DFT results

DFT-r2SCAN run on a-InGaZnO4 obtained at a quenching rate of 3 K ps⁻¹, O atom (bonded to 1 Ga and 2 Zn; 3.34 Å from the defect) at interstitial H (charge +1; as a hydroxyl; nearest metals Zn at 2.4 Å, Zn at 2.4 Å, In at 2.6 Å, Zn at 2.7 Å and In at 2.9 Å) (remark: not checked against measurements; a learned potential made the glass; without the cell's charged background, about 0.2 eV higher per unit of positive charge; with the core hole its sign may differ) finished: initial-state O 1s core-level binding energy shift relative to the O average in the defect-free film = -0.27 eV, O 1s binding energy shift in the initial-state approximation, relative to the same atom without the defect = 0.03 eV
r2SCAN+rVV10 run on Si0.5Ge0.5(100)-(2×1), with one Cl on each dimer atom, after replacing 6.5 Cl per nm² by F, cell area 1.23 nm² (remark: a rebuilt layer, which a real surface needn't reach; from a provisional projection; one random arrangement of the alloy) finished: pre-modification ⟨ICOHP(Si–Ge)⟩ over unbroken backbonds of outward-displaced surface Si coordinated by 3 added F = -4.80 eV, post-modification average ICOHP of the intact back-bonds to Ge from a raised surface Si coordinated to 3 added F = -6.26 eV
DFT-r2SCAN run on interstitial Cl in amorphous In-Ga-Zn oxide (In:Ga:Zn = 5:1:6), charge -1, as a chloride ion, with Cl bonded to Ga at 2.56 Å, Zn at 2.61 Å, Zn at 2.75 Å, In at 2.87 Å, In at 2.97 Å (remark: a learned potential made the glass) finished: highest harmonic vibrational frequency of the defect atoms (host fixed) = 244 cm⁻¹, q_Bader of that Cl = -0.70 e
DFT-r2SCAN run on VRh3 (Pm-3m), r2SCAN structure finished: specific Sharvin conductance, (001) plane = 0.843 ×10¹⁵ S/m², specific Sharvin conductance, (110) plane = 0.785 ×10¹⁵ S/m², specific Sharvin conductance, (111) plane = 0.802 ×10¹⁵ S/m²
r2SCAN+rVV10 run on hydroxylated α-cristobalite SiO2(101) (4.9 OH/nm², single silanols), etch step (*O)GeF3 + HF(g) → *OH + GeF4(g) (HF breaking the last Ge-O back bond; once the site has reacted with 2 HF; Ge in place of the reacting Si atom; the site also has a dative bond to *OH), in-plane cell area of 1.63 nm² (remark: the reference surface relaxed to a lower form) finished: ΔE_ZPE of adsorption into the pre-reaction state = 0.09 eV, ZPE correction to the reaction energy (separated reactants → separated products) = 0.07 eV
HSE06 on r2SCAN geometries run on a-In2O3, In atom (bonded to 6 O; 2.75 Å from the defect) at interstitial H (charge -1; as H on metal; nearest metals In at 1.9 Å, In at 2.0 Å, In at 2.8 Å, In at 2.8 Å and In at 3.3 Å) (remark: such values missed their lab check, which had only other elements; a learned potential made the glass; usually not the lowest form at this charge) finished: ¹¹⁵In nuclear quadrupole coupling constant (C_Q) = -256 MHz
TASK on r2SCAN geometries run on heavily antimony-doped SiGe (F-43m, 1.5×10²¹ dopant atoms/cm³ on 6.25% of the germanium sites), ordered alloy phase, periodic dopants in the neutral charge state, undoped r2SCAN lattice vectors, spin-orbit effects omitted (remark: not checked against measurements) finished: doping-induced valence band edge shift (aligned at the host cores) = -0.088 eV, spectral weight retained by the valence band edge = 99 %, Sb-projected weight of the valence-band edge = 4.9 %, dopant-induced CB edge shift (host-core reference) = -0.145 eV, conduction-band-edge spectral weight after doping = 96 %, fraction of the conduction band edge state on antimony = 8.0 %
r2SCAN+rVV10 run on (Y, Mo) co-doped anatase TiO2 (2 Y_Ti + 1 Mo_Ti in 8 f.u.), most stable arrangement identified, cell fully relaxed at 0 GPa (remark: this method missed its lab check; the anatase cell is partly reconstructed; these methods wrongly put other TiO2 phases below rutile) finished: energy with the rutile phase taken as zero = -67.2 meV per formula unit
PBEsol + Boltzmann transport run on calcium nickel nitride (P42/mmc) (remark: the same calculation in r2SCAN missed its lab check) finished: phonon-limited electrical resistivity along a at 295 K = 2.74 micro-ohm cm, electrical resistivity due to phonon scattering at 295 K, current along c = 97.5 micro-ohm cm, directionally averaged electron-phonon resistivity at 295 K = 4.05 micro-ohm cm
r2SCAN+rVV10 run on otherwise H-terminated 4H-SiC(0001) with bilayer steps, reaction SiH2Cl2(g) → SiHCl2* + H* (dissociative adsorption; SiHCl2 goes to the C atom and H to the Si atom) at an atom of a step's edge and a top atom bonded to it (bare C and bare Si), surface supercell of 2.62 nm² finished: Si–C distance for the bond formed in the reaction, in the product = 1.90 angstrom, H–Si distance for the bond formed in the reaction, in the product = 1.48 angstrom
DFT-r2SCAN run on amorphous mixed oxide of indium, gallium and zinc in the atomic proportions 10:1:1, In atom (bonded to 6 O; to 5 O without the defect; 2.60 Å from the defect) at interstitial H (charge -1; as a hydroxyl; nearest metals In at 2.5 Å, In at 2.6 Å, In at 2.8 Å, In at 2.8 Å and Zn at 3.4 Å) (remark: such values missed their lab check, which had only other elements; a learned potential made the glass; it may ionize in a larger cell; metals trap two of the electrons, and in HSE06 such forms are almost never as stable as charge +1) finished: ¹¹⁵In nuclear quadrupole coupling constant (C_Q) = -337 MHz, EFG tensor asymmetry = 0.44
DD-PBE0 on HSE06 geometries run on rutile SnO2 (P42/mnm), Mg on Sn's site, charge 0, spin 1, about C2v symmetry, nucleus: Sn with 6 O at 2.03 to 2.08 Å, 3.58 Å from the atom with the most spin, mean of 4 alike (remark: the isotropic part lacks core polarization) finished: a_iso(¹¹⁹Sn) = 10.6 MHz, ¹¹⁹Sn dipolar hyperfine coupling T (A∥ = a_iso + 2T) = -0.65 MHz
PBE0-D3(BJ) run on gaseous BiMe2(NiPr2) finished: shortest Bi–C bond distance between the central atom and a ligand = 2.245 angstrom, maximum centre–ligand Bi–C bond distance = 2.256 angstrom, distance from the central Bi to the ligand N atom = 2.138 angstrom, IAO net atomic charge on the central bismuth atom = 0.85 e, atoms-in-molecules (AIM) charge of the central Bi atom = 1.15 e
ωB97M-V/SMD//B3LYP-D4 run on Si-O bond-breaking reaction in wet etching of As-doped oxide (modeled as a Si(OH)3-OAs(OH)2 cluster) by aqueous HF2⁻, 3 additional explicit water molecules, 1 M etchant, associative mechanism (remark: this method missed its lab check; the change with temperature is unreliable) finished: overall free-energy barrier ΔG‡ (80 °C, largest climb from the reactants or any earlier minimum) = 64.2 kJ/mol, log10 of the per-bond transition state theory rate in s⁻¹ at 80 °C in 1 M etchant = 3.4
r2SCAN-D4//ωB97X-D3(BJ) run on SnH2(CF3)⁺ + H + 2e⁻ channel in electron ionization of gaseous SnH3(CF3) (remark: not checked against measurements) finished: thermochemical onset at 0 K = 11.19 eV
ωB97X-D3(BJ) run on gaseous Fe(C4H6)(CO)3⁺, doublet, cation of: (butadiene)tricarbonyliron finished: min. Fe-C distance (centre to ligand) = 1.877 angstrom, longest Fe–C distance from the central atom to a ligand = 2.204 angstrom, minimum bond angle θ(C–Fe–C) = 95 deg, θ_max(C–Fe–C) = 96 deg, smallest C-Fe-C4H6 angle = 105 degrees, largest C-Fe-C4H6 angle = 128 degrees
ωB97M-V//ωB97X-D3(BJ) run on gaseous Sn(NH2)3⁺, cation of: triamidotin (remark: a structure keeps a stray imaginary mode) finished: spin multiplicity of the ground state = 1
r2SCAN-D4//ωB97X-D3(BJ) run on ScCl2(PH3)⁺ + Cl + 2e⁻ channel in electron ionization of gaseous ScCl3(PH3) (remark: not checked against measurements) finished: thermochemical onset at 0 K = 11.50 eV
HSE06 on r2SCAN geometries run on amorphous mixed oxide of indium, gallium and zinc in the atomic proportions 2:1:1, O atom (bonded to 1 In and 3 Ga; 3.71 Å from the defect) at interstitial H (charge +1; as a hydroxyl; nearest metals Ga at 2.3 Å, In at 2.4 Å, Ga at 2.5 Å, Ga at 2.8 Å and In at 3.0 Å) (remark: such values missed their lab check; a learned potential made the glass) finished: nuclear quadrupole coupling constant C_Q of ¹⁷O = 2.41 MHz
ωB97M-V//ωB97X-D3(BJ) run on the gas-phase dissociation PbMe4 → PbMe3 + CH3 (remark: not checked against measurements) finished: bond strength (BDE, 0 K) = 2.48 eV
r2SCAN-D4//ωB97X-D3(BJ) run on gaseous CF3CH=CHCF3, name: (E)-1,1,1,4,4,4-hexafluoro-2-butene finished: adiabatic ionization energy (AIE) = 11.16 eV
optB88-vdW//rev-vdW-DF2 run on CO on N/Rh(111) at an N precoverage of 4.0 atoms/nm², A = 1.01 nm² (remark: the same calculation in rev-vdW-DF2 missed its lab check on clean surfaces) finished: E_ads (negative if bound) = -1.84 eV, change in E_ads with respect to the pristine surface (positive = less strongly bound) = 0.16 eV
DFT-PBEsol run on monoclinic P21/c ZrO2 co-doped with Y (9.38%) and V (9.38%) on the cation sublattice, zero external stress, random alloy modelled by one Zr26Y3V3O64 SQS (remark: not checked against measurements) finished: shortest pseudocubic lattice parameter = 5.124 angstrom, intermediate-length cell edge in the pseudocubic setting = 5.176 angstrom, longest cell edge in the pseudocubic setting = 5.351 angstrom
DFT-PBEsol run on TaN (P-6m2), WC-type structure, under a constant hydrostatic pressure of 8 GPa, in tension along [0001], other stresses relaxed, stress and strain counted from the hydrostatic state finished: Cauchy stress at 15% tensile strain = 91.0 GPa